Simulation summary

Crystal	Functional	Remark	Result
one Cu adatom on the Ru(0001) surface biaxially compressed by 1.5%	transition-state theory on RPBE with r2SCAN+rVV10's prefactor	not checked against measurements; only a scale, as the barrier is under 3 kT	rate per path of hopping in the easiest direction (100 °C) 1.1e+11 s⁻¹; rate per path of hopping in the easiest direction (250 °C) 2.4e+11 s⁻¹; rate per path of hopping in the easiest direction (400 °C) 3.9e+11 s⁻¹
a single W adatom on Cu(100) under 1.5% of biaxial compression	transition-state theory on PBEsol with r2SCAN+rVV10's prefactor	not checked against measurements; functionals disagree on its spin	rate per path of hopping in the easiest direction (25 °C) 0.052 s⁻¹; rate per path of hopping in the easiest direction (100 °C) 29 s⁻¹; rate per path of hopping in the easiest direction (250 °C) 39000 s⁻¹; rate per path of hopping in the easiest direction (400 °C) 2.1e+06 s⁻¹
a single Ru adatom on Mo(110) with Cr in a quarter of its top layer	transition-state theory on r2SCAN+rVV10 with PBEsol's prefactor	not checked against measurements; the added element's arrangement is assumed	rate per path of hopping in the easiest direction (25 °C) 8.3 s⁻¹; rate per path of hopping in the easiest direction (100 °C) 1600 s⁻¹; rate per path of hopping in the easiest direction (250 °C) 660000 s⁻¹; rate per path of hopping in the easiest direction (400 °C) 1.8e+07 s⁻¹
single adatom of Cu on W(110) with one quarter of its top-layer sites taken by Bi	transition-state theory on r2SCAN+rVV10	not checked against measurements; the adatom is metastable, as it's lower once it enters or rearranges the surface; the added element's arrangement is assumed	rate per path of hopping in the easiest direction (25 °C) 0.018 s⁻¹; rate per path of hopping in the easiest direction (100 °C) 15 s⁻¹; rate per path of hopping in the easiest direction (250 °C) 32000 s⁻¹; rate per path of hopping in the easiest direction (400 °C) 2.3e+06 s⁻¹